Simulation summary

* olivine-type Mn<sub>2</sub>SiS<sub>4</sub>: r2SCAN electron effective mass along b 0.69 m_0, m<sub>e</sub>*[100] 1.3 m_0, electron effective mass along [001] 2.0 m_0
* Tl<sub>3</sub>CdMn<sub>2</sub>Cl<sub>9</sub> (space group P-3m1): r2SCAN+U+rVV10 effective mass of electrons in the (001) plane 0.38 m_0, electron effective mass along [001] 0.44 m_0